DFT results

Calculations on Ti9Ge5Si2 (I-42m) with PBEsol yield a volume of 15.2 A^3/atom.

With r²SCAN, we obtain for PbBrCl (lead bromochloride) (Pnma) a volume of 28.1 A^3/atom.

With r²SCAN, we obtain for Pt6ZrSc (Fm-3m) a volume of 16.0 A^3/atom.

Calculations on Al2GaInN4 (P-4m2) with r²SCAN yield a volume of 11.8 A^3/atom.